First-principles data

compound & space group & case & theory & remark & result & measured \\
\hline
BaAgO$_{2}$ & Cmcm & (001) facet, 8.7 Å thin film & rev-vdW-DF2 & - & EA 3.52 eV & - \\
SnPt$_{2}$SSe$_{5}$ & Cm & 2D sheet, thickness 1 layer & PBE+D3(BJ) & doubtful & ionization potential 5.51 eV & - \\
TiTaSi$_{4}$ & - & (110) surface slab, thickness t ≈ 8 Å (ordered-cell indices) & GGA-PBEsol & - & lattice parameter a 4.759 Å; unit-cell edge length b 8.577 Å; mean NN distance 2.508 Å; vertical height h between the lowest and highest atoms 7.223 Å & - \\
NbWS4 & P-6m2 & neutral W-on-Nb antisite, 24-atom cell & DFT-LDA & doubtful & DOS within ~0.4 eV of E$_{F}$ 0.287 states/eV per atom & - \\
HfSiC$_{2}$ & P3m1 & - & GGA-PBEsol & - & lattice parameter a 3.295 Å; cell length c 16.52 Å & - \\
rock-salt RbBr & Fm-3m & neutral Br vacancy, 32-atom cell & GGA-PBE & - & calculated largest gap near E$_{F}$ 3.577 eV; calculated HOMO-LUMO energy gap ΔE$_{HL}$ 0.000 eV & undoped RbBr (rocksalt, Fm-3m): band gap = 7.4 eV \\
wurtzite GeC & P63mc & neutral C vacancy, 48-atom cell & GGA-PBE & - & net magnetic moment of the simulation cell (spin only) 2 μ_B; maximum spin magnetic moment on a single atom 0.110 μ_B & - \\
LaLuAl2O6 & I-42m & - & RPBE+D3 & doubtful: it includes the strain energy of another functional's geometry & ΔE$_{f}$ -3.12 eV atom⁻¹ & - \\
α-BaSnP$_{2}$O$_{8}$ & - & neutral O vacancy (V$_\text{O}$) (site 2 of 3), 36-atom host supercell, chemical potentials taken from the elemental phases & SevenNet-l3i5 (machine-learned potential) & - & formation energy 4.18 eV & - \\
SnS & Pnma & (010) surface, 4.0 Å film & GGA-PBEsol & - & EA 3.98 eV & SnS (Pnma): electron affinity = 3.65 eV (single crystal, 300 K, XPS and IPES) \\
orthorhombic perovskite scandium aluminate & - & (001) facet, 7.5 Å thin film & MS2 & - & ionization potential 6.59 eV & - \\
Mg2SnSiN4 & I-4 & (100) surface, 4.7 Å film & r2SCAN+D3(BJ) & doubtful: it includes the strain energy of another functional's geometry & surface energy per unit area 1.93 J/m2 & - \\
CsMgCl3 & - & (11-20) film, about 7 Å thick (on the ordered crystal's own axes) & r²SCAN & - & ionization potential 7.11 eV & - \\
NbMo2 & P-3m1 & - & GGA-PBEsol & - & DOS within ~0.4 eV of E$_{F}$ 0.565 states/eV per atom & - \\
cubic dititanium carbide & - & neutral native C interstitial (C$_\text{i}$), periodic cell with 24 atoms & GGA-PBEsol & - & largest displacement of a host atom 0.063 Å & - \\
SnIn$_{2}$GeO$_{6}$ & R3 & - & GGA-PBEsol & - & mean atomic volume 12.8 Å³ per atom & - \\
AgCd2AlTe4 & Pmm2 & neutral Te vacancy (next to 2 Al and 2 Cd), 32-atom cell, from the pure elements & GGA-PBE & doubtful: it includes the strain energy of another functional's geometry & formation energy 3.16 eV & - \\
Co$_{2}$Cu & I4/mmm & (110) facet, 3.6 Å thin film & GGA-PBE & - & work function Φ 4.73 eV & - \\
4H-tin(IV) sulfide & - & 2D sheet, 4 monolayers & DFT-LDA & doubtful & EA 5.69 eV & SnS2 (P-3m1): electron affinity = 4.16 eV (single crystal, 300 K, slight surface contamination, possible band bending, XPS and IPES) \\
Zn$_{4}$SnSiO$_{8}$ & I$\bar{4}$ & Li substituting for Zn (Li$_\text{Zn}$), site fraction 1/8 & GGA-PBEsol & - & substitution energy 0.72 eV & - \\
TiPdSi2 & Pmn21 & (100) surface, 3.9 Å film & PET-MAD-S 1.6 (machine-learned potential) & - & surface energy per unit area 1.39 J/m2 & - \\
SiO2 & - & (001) film, about 9 Å thick, with S for the outermost O & HSE06@PBE & - & EA 3.71 eV & - \\
MoReS$_{2}$Te$_{2}$ & Imm2 & In substituting for Re (In$_\text{Re}$), site fraction 1/4 & revTPSS & - & DOS within ~0.4 eV of E$_{F}$ 0.391 states/eV per atom & - \\
ordered W$_{0.5}$Mo$_{0.5}$Se$_{2}$ & Pmma & - & r²SCAN & - & conduction-band effective mass 0.63 m_e & - \\